Computed values

Compound; Method; Theoretical lowest direct bandgap [eV]
manganese dicyanamide (MnC4N6); HSE06; 4.91